Simulation summary

At the r2SCAN+rVV10 level, Y3Hg5 (space group P-62m) shows a net magnetic moment of 0.00 μB per atom.
According to r2SCAN meta-GGA, tetragonal NaRhP (space group P4/nmm) has a net magnetic moment of 0.00 μB per atom.
At the optB88-vdW level, rhombohedral In2NbS2 (space group R3m) shows a net magnetic moment of 0.00 μB per atom.
At the r2SCAN meta-GGA level, hexagonal ZrOs2 (space group P63/mmc) shows a net magnetic moment of 0.00 μB per atom.
According to DFT (PBEsol), InTiNbN4 (space group Ima2) has a net magnetic moment of 0.00 μB per atom.
According to r2SCAN+rVV10, monoclinic Zn3P2F2 (space group P2) has a net magnetic moment of 0.00 μB per atom.
At the HSE06 hybrid DFT level, AgAlPo2 (space group I-42d) shows a net magnetic moment of 0.00 μB per atom.
According to r2SCAN meta-GGA, Rb2LiScCl6 (space group Fm-3m) has a net magnetic moment of 0.00 μB per atom.